{"compound": "SrAlSnH", "space_group": "P3m1, No. 156", "system": "silicon atom occupying a tin lattice site (SiSn), 1 in 9", "method": "optB88-vdW", "calculated largest E_g near the Fermi energy [eV]": 0.685, "calculated occupied-unoccupied gap [eV]": 0.685}
{"compound": "InAl2N3", "space_group": "Cm, No. 8", "method": "WC", "calculated largest E_g near the Fermi energy [eV]": 1.946, "calculated occupied-unoccupied gap [eV]": 1.946}
{"compound": "ScIn2GaO6", "space_group": "R3, No. 146", "system": "tungsten atom occupying an indium lattice site (WIn) (site 2 of 2), 1 in 8", "method": "DFT-PBE", "calculated largest E_g near the Fermi energy [eV]": 2.368, "calculated occupied-unoccupied gap [eV]": 0.000}
{"compound": "Zn2SSe", "space_group": "P3m1, No. 156", "system": "neutral vacant zinc site (VZn) (next to 3 S and 1 Se), 36-atom cell", "method": "PBE+D3(BJ)", "remark": "doubtful: the moment doesn't fit the electron count, so bands are partly filled on this k-mesh", "calculated largest E_g near the Fermi energy [eV]": 2.052, "calculated occupied-unoccupied gap [eV]": 0.000}